Relaxed structures from a DFT study of Ta substituting for Cu at the coincidence interface of Al-terminated θ-CuAl2(001) with O-terminated α-quartz SiO2(0001)

They can include metastable forms and reference structures, such as a clean host or a free molecule. Learned potentials proposed many of the starting structures, and made any amorphous part.

A periodic cell (Al60Cu30O60Si25), relaxed in r2SCAN with the first 33 atoms held:
175
Lattice="6.0007 6.0007 0 -12.0015 6.0007 0 0.1169 0.6609 22.6178" pbc="T T T"
Al 0.619 3.66 0.053
Al -5.55 5.508 0.087
Al 3.239 3.536 0.199
Al -7.924 4.222 0.271
Cu -5.971 8.107 0.367
Cu 0.267 1.267 0.821
Al 4.254 6.035 0.824
Al -0.19 6.169 0.822
Cu -5.81 2.96 0.87
Al -7.875 6.956 1.012
Cu -3.74 4.125 1.244
Al -4.161 9.247 1.242
Si 0.973 8.276 19.82
Si -8.948 5.575 20.029
Si -3.844 6.82 20.084
Si -0.735 3.488 20.204
Si -7.188 10.127 20.227
O -0.461 8.734 20.315
O -10.153 6.341 20.795
O -2.442 6.659 20.939
O -5.091 6.608 21.023
O 2.003 7.923 21.016
O -8.457 9.69 21.11
O -2.273 10.514 21.092
O 0.512 3.317 21.195
O -2.027 3.926 21.155
Al -1.923 8.589 21.187
O -5.868 10.186 21.176
Cu -9.641 8.009 22.038
Al -5.25 11.638 22.083
Al -3.192 2.905 22.272
Al -2.028 5.475 22.258
Cu 2.129 6.307 22.436
Cu -2.007 7.809 1.095
Cu -9.873 5.674 1.39
Cu -1.162 3.667 1.746
Cu -4.226 6.758 1.78
Cu 1.906 7.046 1.832
Cu -7.169 9.73 1.96
Al -2.241 5.711 2.883
Al 0.806 4.846 3.04
Al -0.333 1.694 3.139
Al -5.213 4.761 3.121
Al -6.168 7.73 3.106
Al -0.226 7.78 3.135
Al 2.712 2.891 3.164
Al -3.213 2.846 3.28
Al 3.752 5.706 3.341
Al -8.119 5.772 3.298
Al -2.998 8.611 3.324
Al -5.07 10.543 3.379
Cu -10.233 6.752 4.139
Cu -1.166 3.8 4.248
Cu -7.132 3.778 4.303
Cu -4.187 6.733 4.335
Cu 1.776 6.792 4.358
Cu -7.181 9.732 4.427
Al 0.866 2.755 5.409
Al -3.227 4.719 5.462
Al -6.22 5.83 5.466
Al -0.238 5.819 5.49
Al -8.212 7.747 5.463
Al -3.25 10.677 5.516
Al -6.274 11.845 5.524
Al -2.182 1.714 5.564
Al -5.167 2.823 5.603
Al 2.752 4.7 5.606
Al -2.147 7.699 5.566
Al -5.168 8.788 5.612
Cu -1.177 3.74 6.627
Cu -10.2 6.737 6.662
Cu -7.223 3.857 6.764
Cu -4.22 6.776 6.751
Cu 1.786 6.705 6.872
Cu -7.241 9.745 6.882
Cu -0.536 7.618 7.381
Al -7.973 6.03 7.553
Al 1.008 4.396 7.672
Al -3.256 3.014 7.797
Al -5.209 10.693 7.839
Al -5.237 4.857 7.889
Al -2.248 5.798 7.896
Al -3.133 8.707 7.924
Al -0.055 1.75 7.997
Al 3.946 5.866 7.993
Al -6.074 7.905 8.13
Al -9.142 8.598 8.165
Cu -1.129 3.878 9.003
Cu -9.942 6.322 9.07
Al 0.044 6.321 9.289
Cu -4.13 6.855 9.31
Cu 2.242 7.167 9.265
Cu -7.22 9.842 9.479
Al -8.05 4.363 9.701
Al 0.564 8.922 9.756
Al -7.905 7.082 10.117
Al -2.031 7.751 10.296
Al -5.787 5.519 10.406
Al 0.687 3.876 10.502
Al -2.258 2.475 10.599
Al -5.401 11.089 10.576
Al 3.356 5.647 10.806
Al -5.591 8.238 10.858
Al -1.705 5.215 10.991
Al -10.323 7.664 11.026
O -5.263 4.007 11.41
O -2.238 9.355 11.392
O -4.734 9.709 11.597
O -2.717 3.891 11.827
O 4.237 7.112 11.759
O -8.704 7.473 11.812
O -0.169 4.812 11.95
O -11.324 6.394 11.927
O 2.34 5.364 12.211
O -6.21 7.774 12.47
Si -3.401 9.491 12.533
Si -4.151 4.109 12.604
Si -0.597 0.805 12.87
Si 0.962 5.367 13.001
Si -7.69 7.835 13.049
O -4.266 5.602 13.2
O -3.406 8.102 13.346
O -3.351 10.742 13.537
O 0.422 6.789 13.585
O -8.102 9.283 13.638
O -0.279 2.143 13.67
O -4.286 3.027 13.775
O 5.136 5.574 13.85
O 1.076 4.326 14.236
Si -3.797 6.79 14.2
O -7.899 6.783 14.253
Si 1.025 7.85 14.652
Si -7.398 10.289 14.679
Si 0.102 3.198 14.836
Si -8.753 5.548 14.812
O -2.478 6.252 14.963
O -1.257 3.905 15.321
O -4.941 7.146 15.272
O -6.192 9.489 15.414
O 2.133 7.071 15.522
O -7.775 4.534 15.564
O -0.102 8.503 15.606
O 3.573 4.813 15.782
O -9.919 6.088 15.8
O 0.85 2.425 16.015
Si -1.966 5.161 16.045
Si -5.623 8.228 16.261
Si 2.737 5.961 16.541
Si -0.864 9.613 16.505
O -3.225 4.506 16.805
Si -10.476 7.218 16.84
O -0.931 5.938 17.006
O -6.764 7.439 17.091
O -5.806 4.565 17.263
O 1.561 5.167 17.328
O -4.497 8.812 17.262
O 3.739 6.793 17.488
O -1.879 8.908 17.563
O -9.271 7.854 17.715
O -11.632 6.586 17.778
Si -4.346 4.633 17.952
Si 0.237 5.701 18.107
Si -3.313 9.222 18.244
Si -7.769 7.759 18.33
Si 4.952 6.787 18.55
O -4.033 6.053 18.682
O -3.441 10.755 18.71
O 0.733 7.056 18.789
O -4.238 3.447 19.011
O -7.148 9.107 18.96
O -0.394 4.685 19.173
O -1.075 2.181 19.348
O -7.827 6.618 19.481
O 4.685 5.617 19.608
O -3.419 8.393 19.679

A periodic cell (Al60Cu29O60Si25Ta), relaxed in r2SCAN with the first 33 atoms held:
175
Lattice="6.0007 6.0007 0 -12.0015 6.0007 0 0.1169 0.6609 22.6178" pbc="T T T"
Al 0.619 3.66 0.053
Al -5.55 5.508 0.087
Al 3.239 3.536 0.199
Al -7.924 4.222 0.271
Cu -5.971 8.107 0.367
Cu 0.267 1.267 0.821
Al 4.254 6.035 0.824
Al -0.19 6.169 0.822
Cu -5.81 2.96 0.87
Al -7.875 6.956 1.012
Cu -3.74 4.125 1.244
Al -4.161 9.247 1.242
Si 0.973 8.276 19.82
Si -8.948 5.575 20.029
Si -3.844 6.82 20.084
Si -0.735 3.488 20.204
Si -7.188 10.127 20.227
O -0.461 8.734 20.315
O -10.153 6.341 20.795
O -2.442 6.659 20.939
O -5.091 6.608 21.023
O 2.003 7.923 21.016
O -8.457 9.69 21.11
O -2.273 10.514 21.092
O 0.512 3.317 21.195
O -2.027 3.926 21.155
Al -1.923 8.589 21.187
O -5.868 10.186 21.176
Cu -9.641 8.009 22.038
Al -5.25 11.638 22.083
Al -3.192 2.905 22.272
Al -2.028 5.475 22.258
Cu 2.129 6.307 22.436
Cu -2.006 7.808 1.081
Cu -9.873 5.68 1.423
Cu -1.153 3.556 1.73
Cu -4.184 6.726 1.771
Cu 1.946 7.024 1.792
Cu -7.141 9.66 1.945
Al 0.856 4.722 2.936
Al -2.2 5.626 2.88
Al -5.21 4.727 3.092
Al -6.125 7.652 3.107
Al -0.209 7.684 3.089
Al -0.273 1.574 3.158
Al -3.196 2.818 3.24
Al -9.234 8.8 3.204
Al 3.819 5.569 3.321
Al -8.065 5.699 3.281
Al -3.024 8.528 3.333
Al -5.037 10.467 3.398
Cu -10.174 6.652 4.141
Cu -1.109 3.665 4.229
Cu 1.839 6.686 4.223
Cu -1.102 9.67 4.237
Cu -4.14 6.616 4.354
Cu -7.122 9.616 4.421
Al -0.155 5.657 5.325
Al -2.071 1.608 5.429
Al -5.058 2.738 5.409
Al 0.943 2.661 5.456
Al -3.14 4.604 5.487
Al -6.149 5.697 5.503
Al -2.086 7.515 5.522
Al -8.124 7.604 5.477
Al -3.177 10.547 5.505
Al 2.819 4.568 5.583
Al -5.107 8.65 5.606
Al -6.215 11.701 5.568
Cu -1.086 3.637 6.644
Cu -10.147 6.598 6.644
Cu 1.901 6.65 6.633
Cu -1.099 9.646 6.634
Cu -4.14 6.622 6.8
Cu -7.156 9.656 6.871
Al -0.315 7.381 7.465
Al -7.935 5.798 7.595
Al 0.966 4.571 7.724
Al -2.911 2.54 7.866
Al -4.952 4.471 7.85
Al -3.037 8.58 7.94
Al -5.048 10.483 7.872
Al -0.002 1.617 7.985
Al -2.243 5.506 8.017
Al -9.157 8.55 8.004
Al -6.069 7.701 8.068
Al 3.799 5.647 8.154
Cu -0.752 9.241 8.966
Cu -1.016 3.675 9.096
Cu -9.975 6.303 9.066
Ta 1.566 6.85 9.292
Cu -4.128 6.685 9.353
Cu -7.124 9.642 9.387
Al -2.486 10.531 9.983
Al -7.924 7.151 10.091
Al -5.945 5.296 10.282
Al 0.931 4.29 10.471
Al -2.171 7.765 10.456
Al -2.59 2.448 10.642
Al -5.56 11.143 10.587
Al -5.546 8.187 10.835
Al -10.376 7.867 10.918
Al 0.434 8.515 10.871
Al -1.623 5.2 10.962
Al 3.183 5.761 11.054
O -2.494 9.463 11.513
O -4.956 9.772 11.721
O -2.791 3.997 11.813
O -5.426 4.109 11.755
O -11.388 6.567 11.813
O 4.16 7.22 11.841
O -8.758 7.58 11.752
O -0.112 4.957 11.99
O -6.247 7.63 12.375
O 2.427 5.451 12.614
Si -4.123 4.254 12.743
Si -3.629 9.619 12.678
Si -0.598 0.928 12.861
Si -7.704 7.872 12.976
Si 0.931 5.494 13.142
O -4.168 5.75 13.278
O -3.513 8.279 13.545
O -7.966 9.368 13.522
O 0.397 6.966 13.629
O -3.539 10.906 13.619
O -0.226 2.249 13.671
O 5.231 5.675 13.848
O -4.197 3.157 13.913
O -7.979 6.891 14.226
Si -3.812 6.909 14.332
O 0.913 4.495 14.416
Si -7.364 10.377 14.62
Si 1.036 7.977 14.727
Si -8.816 5.68 14.849
Si -0.004 3.275 14.898
O -2.492 6.404 15.106
O -1.424 3.918 15.302
O -5.027 7.162 15.351
O -6.201 9.565 15.424
O -7.822 4.643 15.558
O 2.084 7.136 15.603
O -0.117 8.633 15.64
O 3.542 4.872 15.678
O -9.93 6.236 15.874
O 0.7 2.503 16.111
Si -2.028 5.199 16.085
Si -5.71 8.284 16.289
Si 2.729 5.973 16.528
Si -0.934 9.711 16.519
O -3.322 4.553 16.795
Si -10.543 7.325 16.91
O -0.926 5.893 17.03
O -6.903 7.504 17.05
O -5.904 4.64 17.344
O 1.587 5.157 17.343
O -4.598 8.826 17.329
O 3.751 6.77 17.481
O -1.963 8.944 17.517
O -11.641 6.599 17.842
O -9.361 7.984 17.804
Si -4.413 4.663 17.968
Si 0.26 5.688 18.115
Si -7.839 7.807 18.341
Si -3.371 9.234 18.256
Si 4.928 6.789 18.576
O -4.05 6.075 18.682
O -3.471 10.766 18.722
O 0.741 7.053 18.79
O -4.265 3.462 19.006
O -7.142 9.121 18.96
O -0.369 4.682 19.189
O -1.118 2.19 19.356
O -7.854 6.635 19.462
O 4.658 5.626 19.639
O -3.42 8.398 19.689

A periodic cell (Al60Cu29O60Si25Ta), relaxed in r2SCAN with the first 33 atoms held:
175
Lattice="6.0007 6.0007 0 -12.0015 6.0007 0 0.1169 0.6609 22.6178" pbc="T T T"
Al 0.619 3.66 0.053
Al -5.55 5.508 0.087
Al 3.239 3.536 0.199
Al -7.924 4.222 0.271
Cu -5.971 8.107 0.367
Cu 0.267 1.267 0.821
Al 4.254 6.035 0.824
Al -0.19 6.169 0.822
Cu -5.81 2.96 0.87
Al -7.875 6.956 1.012
Cu -3.74 4.125 1.244
Al -4.161 9.247 1.242
Si 0.973 8.276 19.82
Si -8.948 5.575 20.029
Si -3.844 6.82 20.084
Si -0.735 3.488 20.204
Si -7.188 10.127 20.227
O -0.461 8.734 20.315
O -10.153 6.341 20.795
O -2.442 6.659 20.939
O -5.091 6.608 21.023
O 2.003 7.923 21.016
O -8.457 9.69 21.11
O -2.273 10.514 21.092
O 0.512 3.317 21.195
O -2.027 3.926 21.155
Al -1.923 8.589 21.187
O -5.868 10.186 21.176
Cu -9.641 8.009 22.038
Al -5.25 11.638 22.083
Al -3.192 2.905 22.272
Al -2.028 5.475 22.258
Cu 2.129 6.307 22.436
Cu -2.005 7.805 1.095
Cu -9.882 5.695 1.427
Cu -1.159 3.628 1.712
Cu -4.218 6.756 1.769
Cu 1.933 7.029 1.814
Cu -7.145 9.69 1.926
Al -2.25 5.665 2.852
Al 0.858 4.777 2.991
Al -0.345 1.641 3.109
Al 2.748 2.837 3.124
Al -5.22 4.775 3.094
Al -6.162 7.672 3.109
Al -0.217 7.716 3.115
Al -3.228 2.863 3.248
Al 3.773 5.622 3.32
Al -8.073 5.71 3.265
Al -3.025 8.569 3.346
Al -5.075 10.483 3.356
Cu -10.218 6.697 4.04
Cu -7.106 3.715 4.236
Cu -1.143 3.77 4.194
Cu 1.82 6.755 4.275
Cu -4.166 6.685 4.358
Cu -7.18 9.656 4.38
Al 0.89 2.728 5.321
Al -2.102 1.701 5.438
Al -0.172 5.777 5.428
Al -8.181 7.638 5.425
Al -5.084 2.817 5.456
Al -3.143 4.716 5.471
Al -6.196 5.785 5.513
Al -3.204 10.606 5.468
Al -6.286 11.736 5.45
Al 2.705 4.621 5.6
Al -2.067 7.605 5.586
Al -5.146 8.716 5.581
Cu -10.221 6.643 6.514
Cu -1.09 3.768 6.595
Cu -1.136 9.73 6.603
Cu 1.881 6.76 6.7
Cu -4.139 6.725 6.791
Cu -7.269 9.63 6.823
Al -0.361 1.612 7.597
Al -3.169 2.87 7.716
Al -8.041 5.828 7.709
Al -0.167 7.639 7.743
Al -9.315 8.713 7.821
Al -5.219 10.476 7.756
Al -5.105 4.745 7.876
Al -3.111 8.704 7.943
Al 0.763 4.95 7.998
Al 3.751 5.626 8.005
Al -2.165 5.765 7.976
Al -6.111 7.741 8.072
Cu -1.017 9.61 8.918
Cu -1.251 3.746 8.977
Ta -10.336 6.527 9.092
Cu 2.041 7.033 9.188
Cu -4.154 6.788 9.379
Cu -7.252 9.731 9.426
Al 0.74 2.879 9.729
Al -8.698 4.75 10.141
Al -8.07 7.392 10.116
Al -6.008 5.332 10.342
Al -2.151 7.909 10.4
Al 0.479 8.448 10.385
Al -2.444 2.403 10.594
Al 3.309 5.534 10.745
Al -5.653 10.935 10.788
Al -1.663 5.177 10.871
Al -5.641 7.976 10.995
Al -10.312 7.057 11.501
O -2.536 9.485 11.517
O -5.391 3.911 11.586
O -2.832 3.876 11.697
O 4.071 7.027 11.793
O -5.026 9.554 11.841
O 2.152 5.098 11.947
O -0.49 4.992 12.109
O -8.793 7.639 12.068
O -5.544 12.163 12.394
Si -4.15 4.111 12.647
O -6.258 7.505 12.609
Si -3.636 9.491 12.713
Si 0.861 5.332 12.863
Si 5.128 6.83 13.052
O -4.236 5.612 13.21
Si -7.681 7.83 13.231
O 0.65 6.85 13.465
O -3.441 8.118 13.503
O -0.512 2.275 13.623
O -7.918 9.355 13.706
O -3.506 10.787 13.651
O -4.138 3.072 13.877
O 1.054 4.327 14.146
O 4.761 5.802 14.227
Si -3.825 6.757 14.276
O -8.037 6.843 14.454
Si 1.143 7.827 14.646
Si 0.098 3.219 14.801
Si -8.789 5.508 14.923
Si -7.424 10.325 14.877
O -2.497 6.222 15.014
O -4.99 7.114 15.332
O -1.148 3.932 15.515
O -7.72 4.45 15.467
O 2.18 6.975 15.536
O -6.134 9.566 15.523
O -0.025 8.445 15.6
O 0.938 2.299 15.814
O 3.498 4.596 16.029
O -9.897 5.934 16.013
Si -1.974 5.169 16.121
Si -5.627 8.233 16.315
Si -0.825 9.561 16.464
Si 2.683 5.869 16.609
O -3.238 4.473 16.829
Si -10.491 7.202 16.847
O -1.041 6.031 17.113
O -6.808 7.461 17.102
O -5.812 4.547 17.245
O 1.433 5.131 17.327
O -4.481 8.758 17.315
O -1.865 8.905 17.534
O 3.655 6.728 17.563
O -9.325 7.888 17.744
O -11.7 6.651 17.762
Si -4.365 4.634 17.96
Si 0.171 5.731 18.139
Si -7.814 7.784 18.335
Si -3.281 9.212 18.251
Si 4.906 6.795 18.571
O -4.054 6.061 18.679
O -3.427 10.744 18.716
O 0.754 7.062 18.791
O -7.169 9.13 18.95
O -4.253 3.467 19.036
O -0.429 4.718 19.217
O -1.117 2.202 19.342
O -7.846 6.639 19.484
O 4.707 5.636 19.656
O -3.388 8.392 19.691

A slab (Al60Cu29O60Si25Ta, net moment 1.7 μB), relaxed in r2SCAN with the first 33 atoms held:
175
Lattice="6.0007 6.0007 0 -12.0015 6.0007 0 0 0 34.44" pbc="T T F"
Si 0.973 8.276 14.96
Si -8.948 5.575 15.169
Si -3.844 6.82 15.224
Si -0.735 3.488 15.343
Si -7.188 10.127 15.366
O -0.461 8.734 15.455
O -10.153 6.341 15.935
O -2.442 6.659 16.078
O 3.544 3.689 16.25
O -8.274 4.513 16.232
O -5.091 6.608 16.162
O 2.003 7.923 16.155
O 0.512 3.317 16.334
O -2.027 3.926 16.295
Al -1.923 8.589 16.326
O -5.868 10.186 16.315
Al -11.251 5.637 17.222
Cu -9.641 8.009 17.177
Al -3.192 2.905 17.411
Al -2.028 5.475 17.397
Cu 2.129 6.307 17.576
Al 0.736 4.32 17.81
Al -5.433 6.169 17.845
Al 3.356 4.197 17.956
Al -7.807 4.883 18.028
Cu -5.854 8.768 18.124
Cu 0.384 1.928 18.578
Cu -5.693 3.621 18.627
Al 4.371 6.695 18.581
Al -0.073 6.829 18.58
Al -7.758 7.617 18.769
Cu -3.624 4.786 19.001
Al -4.044 9.908 18.999
O -8.611 7.804 6.537
O -3.501 9.716 6.5
O -0.254 0.679 6.573
O -3.266 3.972 6.569
O 1.54 5.705 6.671
O -10.9 6.509 7.409
O -6.267 7.831 7.605
O -2.167 4.128 7.742
O 2.668 5.833 7.816
Si -4.076 9.255 7.904
Si -7.908 7.768 7.985
Si -3.747 4.032 8.113
O -5.753 9.103 8.076
Si -0.339 0.577 8.184
Si 1.14 5.426 8.213
O -3.46 7.807 8.331
O -4.452 5.332 8.735
O -4.337 2.751 8.848
O 0.856 3.969 8.791
O -8.238 6.42 8.811
O 5.194 5.307 8.991
O -8.239 8.997 8.995
O -0.682 1.848 9.095
O 0.289 6.52 9.051
O -3.823 10.297 9.144
Si -3.895 6.705 9.399
Si -0.029 3.114 9.835
Si -7.515 10.151 9.839
Si -8.952 5.438 9.856
Si 0.898 7.781 9.877
O -2.595 6.329 10.29
O -1.213 4.037 10.402
O -5.057 7.263 10.377
O -7.793 4.746 10.747
O 3.324 4.892 10.695
O -0.26 8.586 10.653
O -9.928 6.254 10.876
O 1.949 7.179 10.942
O -6.457 9.519 10.896
O 0.882 2.593 11.07
Si -1.937 5.207 11.223
Si -5.686 8.236 11.476
Si -6.907 3.724 11.588
Si 2.693 5.961 11.699
Si -10.465 7.374 11.902
O -3.104 4.442 12.047
O -0.88 5.97 12.178
O -5.738 4.555 12.346
O -6.725 7.332 12.339
O -4.511 8.782 12.454
O 1.609 5.114 12.578
O 3.806 6.692 12.606
O -1.877 9.015 12.703
O -9.253 7.949 12.831
O 0.416 0.74 12.903
Si -4.312 4.619 13.085
Si 0.268 5.689 13.272
Si -3.317 9.238 13.384
Si -7.78 7.762 13.475
Si -1.005 0.797 13.672
O -4.024 6.044 13.836
O -9.487 4.76 13.883
O 0.76 7.035 13.976
O -7.144 9.104 14.12
O -4.252 3.468 14.193
O -0.403 4.703 14.354
O -1.113 2.177 14.514
O -7.861 6.651 14.663
O 4.766 5.63 14.765
O -3.392 8.397 14.84
Cu -1.875 8.477 18.882
Cu -9.747 6.338 19.18
Cu -1.036 4.335 19.521
Cu -4.086 7.403 19.533
Cu 2.049 7.71 19.595
Cu -7.015 10.377 19.669
Al -2.109 6.36 20.653
Al 0.952 5.486 20.767
Al -6.014 8.36 20.831
Al -0.175 2.359 20.896
Al 2.85 3.524 20.915
Al -5.122 5.43 20.877
Al -0.085 8.44 20.896
Al -3.091 3.546 21.045
Al 3.923 6.338 21.068
Al -7.957 6.386 21.081
Al -2.871 9.258 21.12
Al -4.902 11.171 21.135
Cu -10.093 7.392 21.898
Cu -1.013 4.454 22.029
Cu -6.99 4.399 22.137
Cu -4.049 7.355 22.089
Cu 1.944 7.446 22.072
Cu -7.023 10.327 22.085
Al -0.108 0.433 23.223
Al 1.001 3.426 23.21
Al 2.846 5.291 23.247
Al -0.058 6.471 23.238
Al -8.048 8.305 23.225
Al -1.959 2.409 23.267
Al -4.983 3.476 23.331
Al -9.089 5.324 23.33
Al -3.046 5.391 23.278
Al -6.082 6.432 23.335
Al -5.006 9.416 23.322
Al -1.949 8.334 23.407
Cu -10.093 7.357 24.43
Cu -1.007 4.473 24.46
Cu -4.059 7.408 24.496
Cu 2.006 7.44 24.495
Cu -7.085 10.329 24.469
Cu -7.016 4.389 24.583
Al 4.106 6.451 25.332
Al -0.037 2.519 25.625
Al 2.835 3.371 25.585
Al -1.97 6.531 25.629
Al -3.008 3.509 25.692
Al -4.986 5.396 25.742
Al 1.047 5.432 25.66
Al -8.085 6.463 25.672
Al -6.166 8.366 25.671
Al -3.159 9.504 25.658
Al -5.147 11.356 25.684
Al 0.076 8.381 25.808
Cu -0.955 4.557 26.913
Cu -10.29 7.311 26.942
Cu -7.009 4.444 27.042
Cu -4.148 7.492 26.956
Cu -7.268 10.451 26.977
Ta 2.406 7.278 27.217
Al -0.811 0.774 27.779
Al -6.296 6.641 27.895
Al -2.067 8.395 27.919
Al -5.068 9.617 27.902
Al -4.766 3.61 27.953
Al -9.116 5.35 27.959
Al -0.055 6.648 28.002
Al -8.29 8.337 27.997
Al -2.88 5.712 28.075
Al 2.497 4.827 28.169
Al 0.615 3.036 28.314
Al -2.118 3.092 28.449

A slab (Al60Cu29O60Si25Ta, net moment 1.7 μB), relaxed in r2SCAN with the first 33 atoms held:
175
Lattice="6.0007 6.0007 0 -12.0015 6.0007 0 0 0 34.44" pbc="T T F"
Si 0.973 8.276 14.96
Si -8.948 5.575 15.169
Si -3.844 6.82 15.224
Si -0.735 3.488 15.343
Si -7.188 10.127 15.366
O -0.461 8.734 15.455
O -10.153 6.341 15.935
O -2.442 6.659 16.078
O 3.544 3.689 16.25
O -8.274 4.513 16.232
O -5.091 6.608 16.162
O 2.003 7.923 16.155
O 0.512 3.317 16.334
O -2.027 3.926 16.295
Al -1.923 8.589 16.326
O -5.868 10.186 16.315
Al -11.251 5.637 17.222
Cu -9.641 8.009 17.177
Al -3.192 2.905 17.411
Al -2.028 5.475 17.397
Cu 2.129 6.307 17.576
Al 0.736 4.32 17.81
Al -5.433 6.169 17.845
Al 3.356 4.197 17.956
Al -7.807 4.883 18.028
Cu -5.854 8.768 18.124
Cu 0.384 1.928 18.578
Cu -5.693 3.621 18.627
Al 4.371 6.695 18.581
Al -0.073 6.829 18.58
Al -7.758 7.617 18.769
Cu -3.624 4.786 19.001
Al -4.044 9.908 18.999
O -8.617 7.804 6.536
O -3.509 9.714 6.497
O -0.251 0.689 6.576
O -3.263 3.978 6.569
O 1.541 5.707 6.676
O -10.898 6.522 7.415
O -6.272 7.832 7.604
O -2.168 4.127 7.747
O 2.667 5.834 7.822
Si -4.079 9.253 7.903
Si -7.913 7.771 7.985
Si -3.749 4.033 8.112
O -5.755 9.102 8.079
Si -0.338 0.582 8.187
Si 1.139 5.423 8.217
O -3.462 7.805 8.327
O -4.455 5.331 8.737
O -4.346 2.749 8.838
O 0.854 3.965 8.79
O -8.243 6.423 8.812
O 5.201 5.305 8.989
O -8.242 9.002 8.991
O -0.69 1.849 9.101
O 0.288 6.515 9.057
O -3.821 10.294 9.144
Si -3.897 6.705 9.399
Si -0.03 3.114 9.837
Si -7.515 10.154 9.837
Si -8.954 5.437 9.856
Si 0.896 7.782 9.875
O -2.595 6.331 10.288
O -1.21 4.041 10.407
O -5.057 7.265 10.376
O -7.792 4.748 10.745
O 3.325 4.901 10.689
O -0.261 8.587 10.651
O -9.932 6.249 10.878
O 1.953 7.188 10.94
O -6.461 9.518 10.896
O 0.882 2.59 11.07
Si -1.939 5.211 11.224
Si -5.688 8.237 11.476
Si -6.908 3.725 11.587
Si 2.693 5.967 11.695
Si -10.466 7.371 11.903
O -3.107 4.444 12.045
O -0.886 5.976 12.182
O -5.74 4.554 12.348
O -6.725 7.332 12.339
O -4.513 8.785 12.452
O 1.604 5.118 12.567
O 3.804 6.693 12.607
O -1.879 9.015 12.701
O -9.253 7.947 12.83
O 0.414 0.739 12.904
Si -4.313 4.619 13.085
Si 0.266 5.69 13.271
Si -3.318 9.239 13.383
Si -7.78 7.762 13.475
Si -1.006 0.797 13.673
O -4.026 6.044 13.836
O -9.487 4.761 13.883
O 0.762 7.032 13.978
O -7.145 9.104 14.12
O -4.251 3.467 14.192
O -0.401 4.701 14.351
O -1.113 2.176 14.515
O -7.861 6.651 14.663
O 4.764 5.63 14.766
O -3.393 8.396 14.838
Cu -1.885 8.472 18.866
Cu -9.753 6.342 19.194
Cu -1.05 4.244 19.481
Cu -4.09 7.399 19.543
Cu 2.022 7.683 19.594
Cu -7.029 10.351 19.709
Al -2.116 6.301 20.627
Al 0.943 5.402 20.729
Al -0.195 2.274 20.889
Al -5.115 5.42 20.868
Al -6.013 8.348 20.866
Al -0.118 8.416 20.875
Al -3.108 3.486 21.017
Al 2.867 3.513 20.957
Al 3.88 6.284 21.087
Al -7.962 6.387 21.083
Al -2.874 9.234 21.103
Al -4.898 11.152 21.166
Cu -10.098 7.375 21.905
Cu -1.021 4.365 21.972
Cu -6.994 4.394 22.108
Cu -4.033 7.341 22.116
Cu 1.887 7.391 22.05
Cu -7.017 10.319 22.154
Al 0.992 3.394 23.203
Al -3.063 5.311 23.155
Al -0.101 6.368 23.182
Al -0.099 0.389 23.296
Al -2.011 2.281 23.252
Al -4.993 3.461 23.3
Al -9.09 5.324 23.346
Al -6.076 6.455 23.315
Al -8.059 8.316 23.257
Al 2.872 5.271 23.352
Al -1.933 8.349 23.374
Al -4.977 9.369 23.355
Cu -1.05 4.306 24.406
Cu -10.089 7.371 24.437
Cu -7.037 4.439 24.537
Cu 1.919 7.338 24.459
Cu -3.996 7.368 24.542
Cu -7.03 10.303 24.557
Al -1.859 6.399 25.322
Al -0.154 2.325 25.622
Al -3.126 3.373 25.552
Al 2.848 3.432 25.645
Al -8.009 6.526 25.636
Al 0.887 5.324 25.664
Al -4.992 5.363 25.698
Al 3.936 6.394 25.667
Al -0.035 8.498 25.693
Al -3.047 9.451 25.747
Al -4.998 11.35 25.706
Al -5.948 8.309 25.812
Cu 1.75 7.299 26.948
Cu -10.153 7.462 26.931
Cu -1.263 4.422 26.96
Cu -7.008 4.53 26.974
Cu -7.022 10.372 27.014
Ta -3.59 7.158 27.223
Al -0.798 6.719 27.8
Al -0.219 0.512 27.889
Al -2.165 2.249 27.93
Al 0.938 3.604 27.874
Al -8.081 8.335 27.929
Al 2.901 5.322 27.96
Al -9.021 5.606 28.02
Al -6.072 6.614 28.03
Al -4.822 9.484 27.973
Al -3.528 4.679 28.15
Al -5.446 2.965 28.381
Al -2.164 9.007 28.451
